crystal  case  functional  remark  result
amorphous SiO₂ surface with 4.1 OH nm⁻²  etch step (*O)3Si(OH) + HCl(g) → (*O)3SiCl + H2O(g) (HCl replacing OH), 1.45 nm² cell, Si site starting with 1.60, 1.63, 1.64 and 1.64 Å bonds to O  transition-state theory on RPBE//r2SCAN+rVV10  r2SCAN+rVV10 missed its lab check on barriers; one patch of a glass that a learned potential made; one site of one small amorphous model; the surface is metastable, as it has a lower form  log10 of the rate of passing over the activation barrier in s⁻¹ per available site, gas reactant at 1 Torr, 25 °C -18.7; log10 of the rate of passing over the activation barrier in s⁻¹ per available site, gas reactant at 1 Torr, 250 °C -9.7; log10 of the rate of passing over the activation barrier in s⁻¹ per available site, gas reactant at 1 Torr, 600 °C -4.9
interstitial hydrogen in amorphous indium gallium zinc oxide (In:Ga:Zn = 1:4:1)  q = -1, H–Ga = 1.55 Å, H–Zn = 1.71 Å, nearest O at 2.22 Å from H  DFT (r2SCAN)  a learned potential made the glass; this method's wavenumbers just missed their lab check  highest harmonic wavenumber of H 2107 1/cm; H Bader charge -0.41 e
an adlayer of N(CH3)2 on W(110)  1.14 nm² cell  rev-vdW-DF2  a forced packing, past saturation  E_f/adsorbate (mean) at 6.1 per nm², gas references CH₄, NH₃ and H₂ 1.31 eV; E_f/adsorbate (mean) at 7.0 per nm², gas references CH₄, NH₃ and H₂ 1.95 eV
RhH(PF₃)₃(a) → Rh(PF₃)₃(a) + H(a) on RhAl(110)-Al/Rh  -  RPBE//rev-vdW-DF2  this method puts whole depositions too far uphill  ΔE_rxn (species adsorbed separately) -0.25 eV